r²SCAN+D3(BJ)+SOC gives the (110) surface of Mg2YAg [F-43m] (7.4 Å film) an average DOS within approximately ±0.2 eV of the Fermi level of 0.781 states/eV per atom.
HSE gives the (001) surface of Ti2Ta2C3 [C2/m] (10.4 Å film) an average DOS within approximately ±0.2 eV of the Fermi level of 0.303 states/eV per atom.
GGA-PBEsol predicts that the (010) surface plane of monoclinic SrRh₂Bi₂ [P2₁/m] (7.1 Å film) has an average DOS within approximately ±0.2 eV of the Fermi level of 0.696 states/eV per atom.
DFT-LDA predicts that the (110) surface of Sc2RuBi [P4/mmm] (4.6 Å film) has an average DOS within approximately ±0.2 eV of the Fermi level of 0.820 states/eV per atom.
SG4 gives the (001) surface of Zr2NiGe2 [C2/m] (8.5 Å film) an average DOS within approximately ±0.2 eV of the Fermi level of 0.989 states/eV per atom.
HSE gives tetragonal BaPd₂Sn₂ [P4/nmm] an average DOS within approximately ±0.2 eV of the Fermi level of 0.473 states/eV per atom.
HSE predicts that the (110) surface plane of tetragonal Fe₃Co₂ [P4/mmm] (7.9 Å film) has an average DOS within approximately ±0.2 eV of the Fermi level of 0.228 states/eV per atom, a degree of spin polarisation around EF of -5.98 % and a largest local spin magnetic moment μ_spin of 3.334 Bohr magnetons.
r²SCAN predicts that a (010) film of Hf2CuGe (about 8 Å thick (on the ordered crystal's own axes), with Zn for the outermost Cu) has an average DOS within approximately ±0.2 eV of the Fermi level of 0.764 states/eV per atom.
r²SCAN predicts that the (001) surface plane of orthorhombic Ti₂Sn [Pnma] (12.8 Å film) has an average DOS within approximately ±0.2 eV of the Fermi level of 1.080 states/eV per atom.
GGA-PBEsol predicts that a (010) film of Ni3AsS (about 13 Å thick (on the ordered crystal's own axes), with O for the outermost S) has an average DOS within approximately ±0.2 eV of the Fermi level of 0.845 states/eV per atom.
r²SCAN predicts that tetragonal NiCuAl₂ [P4/mmm] has an average DOS within approximately ±0.2 eV of the Fermi level of 0.225 states/eV per atom and an average vF of 9.313 10⁵ m/s.
r²SCAN gives the (001) surface plane of monoclinic Ba₂Sr₈Mg [C2/m] (8.7 Å film) an average DOS within approximately ±0.2 eV of the Fermi level of 1.444 states/eV per atom.
DFT-LDA gives a two-dimensional structure of monoclinic ZrNbTe₄ [C2/m] (2 layers) an average DOS within approximately ±0.2 eV of the Fermi level of 0.608 states/eV per atom.
HSE predicts that the (100) surface plane of orthorhombic La₃Cu₂Sn₂ [Immm] (8.8 Å film) has an average DOS within approximately ±0.2 eV of the Fermi level of 0.497 states/eV per atom, a degree of spin polarisation around EF of 38.56 % and a largest local spin magnetic moment μ_spin of 0.181 Bohr magnetons.
r²SCAN gives a (10-10) film of Y6GaAs2 (about 14 Å thick (on the ordered crystal's own axes), with Sc for the outermost Y) an average DOS within approximately ±0.2 eV of the Fermi level of 1.065 states/eV per atom.
LDA+U gives a slab model of the (10-10) surface of WTi₂O₆ (about 13 Å thick (on the ordered crystal's own axes), with V for the outermost Ti) an average DOS within approximately ±0.2 eV of the Fermi level of 0.513 states/eV per atom, a degree of spin polarisation around EF of 1.74 % and a largest local spin magnetic moment μ_spin of 2.047 Bohr magnetons.